Simulation summary

At the MACE-MPA-0 (machine-learned potential) level, Li2GaBSe4 (space group I-4) shows an arithmetic mean of the Voigt and Reuss shear moduli of 18.81 GPa, a Young's modulus (Voigt–Reuss–Hill average) of 48.71 GPa, a second-order elastic constant C11 of 60.70 GPa, a second-order elastic constant C12 of 21.92 GPa, a second-order elastic constant C13 of 35.23 GPa and a second-order elastic constant C33 of 50.19 GPa.
At the PBEsol level, Rb2As2Cl3F5 (space group P1) shows an arithmetic mean of the Voigt and Reuss shear moduli of 2.27 GPa, a Young's modulus (Voigt–Reuss–Hill average) of 6.29 GPa, a max. Γ phonon freq. (computed cell) of 637.9 1/cm, a Poisson's ratio ν_H in the Hill approximation of 0.385, a v_L (polycrystal) of 2.081 km s⁻¹ and a speed of sound (shear waves, polycrystal) of 0.899 km s⁻¹.